HSE06 on r2SCAN geometries predicts that an O atom (bonded to 3 Ga; 3.92 Å from the defect) at interstitial H (charge +1; as a hydroxyl; nearest metals Ga at 2.4 Å, Ga at 2.5 Å, Ga at 2.6 Å, Ga at 2.8 Å and Ga at 3.1 Å) in amorphous InGaO_x (In/Ga = 1/5) (remark: such values missed their lab check; a learned potential made the glass; includes a lasting rearrangement of the glass) has a ¹⁷O quadrupole coupling constant (C_Q) of 5.93 MHz.